DFT results

[PBE+D3(BJ)] (10-10) trigonal Sn4Cu3Au surface (space group P-3m1, #164), 7.4 Å thick: density of states within about 0.2 eV of the Fermi level = 0.546 states/eV per atom
[DFT-PBE] (001) cubic NbC surface, 13.5 Å thick: mean distance to the nearest neighbour = 2.183 Å, distance between the film's outermost nuclei = 11.30 Å, shortest distance between two atoms = 2.075 Å
[DFT (LDA)] monoclinic W2Se3S (space group Cm, #8), sheet, N = 2 layers (remark: doubtful): ionization energy = 5.52 eV
[SevenNet-l3i5 (machine-learned potential)] (100) orthorhombic PbK2PCl surface (space group Cmmm, #65), 9.8 Å thick: surface energy = 0.13 J/m2
[SevenNet-0 (machine-learned potential)] trigonal W5MoC3Si3 (space group P31m, #157): shear modulus (Hill average) = 74.01 GPa, Young's modulus (Hill average) = 203.1 GPa, highest zone-centre vibration of the computed cell = 654.8 cm⁻¹, energy of mixing from Mo2CSi and W2CSi in the P-6m2 structure = -12.67 meV/atom
[DFT-PBE] (11-20) rhombohedral Pb2SeTe surface (space group R-3m, #166), 9.0 Å thick: mean distance to the nearest neighbour = 2.940 Å, distance between the film's outermost nuclei = 7.160 Å, shortest distance between two atoms = 2.886 Å
[DFT-PBE] (0001) rhombohedral Ni2O3 surface (space group R-3c, #167), 8.8 Å thick: net magnetic moment = 0.40 μB/atom
[PET-MAD-S 1.6 (machine-learned potential)] (110) tetragonal Rb4HCl3 surface (space group P4/mmm, #123), 9.7 Å thick: surface energy = 0.13 J/m2
[DFT-PBEsol] (11-20) wurtzite InN surface, 5.3 Å thick: mean distance to the nearest neighbour = 2.087 Å, distance between the film's outermost nuclei = 3.624 Å, shortest distance between two atoms = 2.060 Å
[DFT-r2SCAN] monoclinic MoSi5C6 (space group Cm, #8), N-for-C substitution (site 6 of 6), sublattice concentration 1/18: density of states within about 0.4 eV of the Fermi level = 0.179 states/eV per atom
[DFT-r2SCAN] γ-TiAl (space group P4/mmm), (110) surface, 6.0 Å film: work function = 4.11 eV
[PBE+D4] BiSbTe3 (space group P2/m), sheet, 1 layer: ionization energy = 4.35 eV
[r2SCAN+D3(BJ)] hexagonal ZrCl3 (space group P63/mcm, #193): density of states within about 0.4 eV of the Fermi level = 0.258 states/eV per atom
[BLYP+D3(BJ)] (010) orthorhombic CaSrH4 surface (space group Pmc21, #26), 13.9 Å thick: ionization energy = 3.67 eV
[DFT-r2SCAN] Ti3Nb2N5 (space group C2/m), O substituting for N (site 3 of 3), 1 in 15: density of states within about 0.4 eV of the Fermi level = 0.407 states/eV per atom
[DFT-PBEsol] Nb2CN (space group P3m1), (11-20) surface, 9.8 Å film: work function = 3.92 eV
[DFT-r2SCAN] triclinic Tl2KCsO2 (space group P-1, #2): highest zone-centre vibration of the computed cell = 371.1 cm⁻¹, energy of mixing from KTlO and CsTlO in the C2/m structure = 14.01 meV/atom
[PBE+D3(BJ)] monoclinic BiSbS3 (space group Cm, #8): lattice constant a = 6.849 Å, lattice constant b = 11.86 Å, lattice constant c = 9.371 Å, density = 5.764 g/cm³, mean distance to the nearest neighbour = 2.700 Å, β of the conventional cell = 104.1 °
[HSE06@PBE] beta-Ge3N4 (space group P63/m), (0001) surface, 4.7 Å film: ionization energy = 6.94 eV
[DFT (LDA)] hexagonal Bi2AuAgBa2 (space group P-6m2, #187), Pb-for-Au substitution, sublattice concentration 1/4: lattice constant a = 4.896 Å, mean distance from the doped site to its 3 nearest neighbours = 3.011 Å, change in volume per atom = 2.397 %
[DFT (LDA)] monoclinic Mo4SSe7 (space group Cm, #8): calculated band gap = 0.80 eV
[DFT-PBEsol] YScAlN3 (space group P3m1) (remark: doubtful: the gap is so narrow that the bands may be inverted): hole mass (harmonic mean over directions) = 0.420 m_e
[PBE0@PBE] (001) β-TaNO surface (space group P21/c, #14), 7.7 Å thick: electron affinity = 4.14 eV
[HSE06@PBE] (11-20) trigonal ZnCdS2 surface (space group P3m1, #156), 7.9 Å thick: electron affinity = 3.74 eV
[DFT-PBE] (0001) rhombohedral Bi surface, 11.5 Å thick (remark: doubtful: the k-mesh, or the interpolation on it, may be too coarse): density of states within about 0.2 eV of the Fermi level = 0.093 states/eV per atom
[DFT-r2SCAN] rhombohedral CrCsS2 (space group R-3m, #166), Br-for-S substitution, sublattice concentration 1/14: net spin moment of the cell = 22 μB, largest spin moment on one atom = 3.056 μB
[MACE-MPA-0 (machine-learned potential)] orthorhombic Al4InP3As2 (space group Imm2, #44) (remark: without LO-TO splitting): highest zone-center phonon frequency = 419 cm-1
[DFT-PBEsol] monoclinic AlBNAs (space group Cm, #8), Sn-for-As substitution, ε_biaxial = -1.5%, strain plane (10-10) in the ordered-cell basis, Sn doping level 25%: lattice constant a = 5.759 Å, lattice constant b = 3.200 Å, lattice constant c = 5.702 Å, mean distance from the doped site to its 3 nearest neighbours = 2.182 Å, change in volume per atom = 1.709 %
[r2SCAN+rVV10] hexagonal SiO2 (space group P6322, #182): calculated band gap = 5.85 eV; vs observed: SiO2 (quartz, P3121): band gap 9.0 eV (approximate)
[PBE+D3(BJ)] monoclinic MoWS4 (space group Cm, #8), sheet, N = 2 layers: cleavage energy = 0.56 J/m2
[DFT-PBE] tetragonal TiHfPb2O6 (space group I4mm, #107): calculated widest gap near the Fermi level = 2.336 eV, calculated gap between filled and empty levels = 2.336 eV
[PBE+D3(BJ)] (11-20) hexagonal LiRbO surface (space group P63/mmc, #194), 6.8 Å thick: ionization energy = 1.95 eV